Y₃Ni₂Ir₇ (#166)
functional: r²SCAN
n(Y 4d) per atom summed over filled states: 2.1
E_F-referenced center of mass of the occupied Y 4d partial DOS: -2.93 eV
n(Ni 3d) per atom summed over filled states: 8.8
E_F-referenced center of mass of the occupied Ni 3d partial DOS: -1.93 eV
n(Ir 5d) per atom summed over filled states: 8.0
E_F-referenced center of mass of the occupied Ir 5d partial DOS: -3.17 eV